Computed values

HSE12s gives a two-dimensional crystal of Te₂As₂S [R3̄m] (number of layers: 2) an electron affinity (EA) of 3.90 eV.